{"compound": "a-HfO2 (6.7 OH/nm²)", "system": "S atom (bonded to O and 2 Cl) of intact adsorbed SOCl2, coverage 0.84 × 10¹⁴ cm⁻²", "method": "r2SCAN+rVV10", "remark": "one small patch, and a learned potential made the glass; at best metastable, as a reacted form is lower", "sulfur–oxygen bond length [Å]": 1.45, "smallest bond length d(S–Cl) [Å]": 2.11, "distance from S to its farthest bonded Cl neighbor [Å]": 2.16, "z coordinate relative to the highest non-hydrogen atom of the slab without adsorbate [Å]": -1.1}
{"compound": "Mo(CH2CHCH2)4 on NH/Mo(110) at a precoverage of 9.1 NH/nm²", "system": "cell cross-section 1.75 nm^2", "method": "rev-vdW-DF2", "remark": "the layer rearranges into a higher form than its reference, and a lower one may exist; the layer has a lower arrangement that the search missed", "d(C_ads–Mo_surf), shortest [Å]": 2.20, "d(H_ads–Mo_surf), shortest [Å]": 2.09, "longest intra-adsorbate Mo-C bond length [Å]": 2.60, "longest C-C bond length in the adsorbate [Å]": 1.54}
{"compound": "the gas-phase dissociation Zr(GeH3)Cl3⁺ (rearranged) → ZrCl3⁺ + GeH3", "method": "ωB97M-V//ωB97X-D3(BJ)", "remark": "not checked against measurements", "ΔE of dissociation at 0 K [eV]": 1.32}
{"compound": "quartz (SiO2)", "space_group": "P3_221", "system": "O monovacancy neighboring Mg incorporated on the Si sublattice, μ_tot(q = +2) = 0 μB, μ_tot(q = +1) = 1 μB, q = +1 in a metastable atomic configuration", "method": "DFT (r2SCAN)", "remark": "it has rearranged away from the named sites; an unsure charge correction; one vibration describes it poorly; such values missed their lab check", "ħΩ (charge +2, +2/+1 configuration coordinate) [meV]": 40, "S (q = +1, from the q = +2 geometry)": 190, "ħΩ (charge +1, +2/+1 configuration coordinate) [meV]": 22, "emission bandwidth at 0 K for electron capture by a center of charge +2 [eV]": 0.78}
{"compound": "periclase (MgO)", "system": "N incorporated on the O sublattice neighboring Li incorporated on the Mg sublattice, energetically preferred configuration in each charge state", "method": "hybrid DFT (HSE06)", "remark": "an unsure charge correction; not checked against measurements", "pressure coefficient of the (+3/0) transition level relative to the valence band maximum [meV/GPa]": -27, "pressure dependence of the (+3/0) level depth below EC, d(EC − ET)/dP [meV/GPa]": 91}
{"compound": "In-Ga-Zn oxide (amorphous, 2:1:3 metal atomic ratio)", "system": "O atom (bonded to 1 Ga and 3 Zn; 3.25 Å from the defect) at an O vacancy holding one H (charge +1; as H on metal; the missing O was bonded to 3 In; nearest metals In at 2.1 Å, In at 2.2 Å, In at 2.6 Å, Ga at 2.7 Å and Ga at 3.2 Å)", "method": "LAK on r2SCAN geometries", "remark": "such values missed their lab check; a learned potential made the glass; the sign means little, as η is near 1", "NQCC C_Q for ¹⁷O [MHz]": 1.29}
{"compound": "bare monoclinic ZrO2(-111) slab", "system": "etch step ClF3(g) → ClF2 (on 1 O) + F (on 1 Zr) (ClF3 breaking its Cl-F bond), supercell cross-section 1.33 nm²", "method": "HSE06-D3(BJ)//r2SCAN+rVV10", "remark": "not checked against measurements", "reaction energy from separated reactants to product [eV]": -1.46, "reaction energy of the same dissociation, from separated reactants to the lowest product found (bonding may differ from the equation) [eV]": -3.33}
{"compound": "an O vacancy with added 2 F near the interface of Al2O3 on As-terminated In0.5Ga0.5As(001)", "system": "1.0 Å into the amorphous Al2O3 from interface 1, the upper As-terminated (001) face of In0.5Ga0.5As against Al2O3", "method": "HISS", "remark": "one site in one model; shallow levels aren't counted", "defect charge q stable over the whole In0.5Ga0.5As bandgap [e]": 0.00}
{"compound": "non-crystalline Ni72Al18N10", "system": "melt-and-quench model, FM starting guess for the moments", "method": "DFT-PBEsol", "remark": "a learned potential made the glass", "typical nearest-neighbor distance rNN among N atoms [Å]": 3.39, "typical interatomic distance from nitrogen to the closest aluminum [Å]": 3.08, "typical interatomic distance from nitrogen to the closest nickel [Å]": 1.83, "typical nearest-neighbor distance rNN among Al atoms [Å]": 2.90, "typical interatomic distance from aluminum to the closest nickel [Å]": 2.35, "typical nearest-neighbor distance rNN among Ni atoms [Å]": 2.38}
{"compound": "H_Zr defect 4.3 Å beneath the Si-terminated (021) surface of ZrSi2", "system": "axes c < a < b, H sits at the side of the vacancy, whose formation is included", "method": "BEEF-vdW on rescaled rev-vdW-DF2 geometries", "remark": "the same calculation in rev-vdW-DF2 missed its lab check on pure metals", "substitutional formation energy of H on the Zr site relative to ½ H2(g) and bulk Zr [eV]": 4.78, "E_seg (vs. equivalent site 4.6 Å deep, negative when this site is preferred) [eV]": 0.13}
{"compound": "cubic Sc2O3", "system": "Co incorporated on the Sc sublattice, at the 8a Wyckoff position with 6 O nearest neighbours, average distance 2.12 Å", "method": "DD-RSH-CAM", "remark": "this method missed its lab check on levels", "emission bandwidth at 300 K for electron capture by a center of charge 0 [eV]": 0.76}
{"compound": "In-Ga-Zn oxide (amorphous, 1:4:1 metal atomic ratio)", "system": "Ga atom (bonded to 6 O; 3.63 Å from the defect) at interstitial H (charge +1; as a hydroxyl; nearest metals Ga at 2.3 Å, Zn at 2.4 Å, Zn at 2.4 Å, Ga at 2.7 Å and Ga at 3.0 Å)", "method": "DFT (r2SCAN)", "remark": "not checked against measurements; a learned potential made the glass; without the cell's charged background, about 0.2 eV higher per unit of positive charge; with the core hole its sign may differ", "initial-state contribution to the Ga 1s binding energy shift from the average over Ga atoms in the defect-free film [eV]": 0.26, "initial-state Ga 1s core-level binding energy shift relative to the same atom in the defect-free structure [eV]": -0.08}
{"compound": "bare (110) face of InP", "system": "F atom (bonded to P of the surface; one of 2 alike) of reacted NF3 (split into N (on In and P), 2 × F (on P) and F (on In)), coverage 0.68 × 10¹⁴ cm⁻²", "method": "r2SCAN ΔSCF on r2SCAN+rVV10 geometries", "remark": "its lab check passed, but had no case like this; other products may be lower", "F 1s BE (vs. E_vac of the adsorbate-free surface, one-point calibration to experiment) [eV]": 691.01}
{"compound": "the reaction Al(CH3)F* → Al(CH3)* + F* on Al/Rh-terminated RhAl(110) precovered with 6.9 Al(CH3) per nm²", "system": "1.01 nm² cell", "method": "harmonic transition-state theory on RPBE//rev-vdW-DF2", "remark": "the surface itself rearranges; the layer rearranges into a higher form than its reference, and a lower one may exist; the saddle has no imaginary mode on a rigid slab", "log₁₀(k_−1/s⁻¹), reverse step, per site with θ = 1 for each reacting adsorbate, T = 300 °C": 1.9}
{"compound": "hexagonal Pd2Si", "space_group": "P-62m", "system": "vacancy-assisted Ca migration, on the Pd sublattice, in a pair with one Pd vacancy", "method": "RPBE on r2SCAN geometries", "remark": "the same calculation in r2SCAN missed its lab check", "activation energy of diffusion at a fixed vacancy concentration [eV]": 0.70}
{"compound": "a-InGaO (In:Ga = 2:1)", "system": "O atom (bonded to 2 In and 1 Ga at 1.86 to 2.13 Å), defect-free quenched configuration #4", "method": "DFT (r2SCAN)", "remark": "such values missed their lab check; a learned potential made the glass", "NQCC C_Q for ¹⁷O [MHz]": 5.30, "asymmetry ηQ of the quadrupole coupling tensor": 0.85}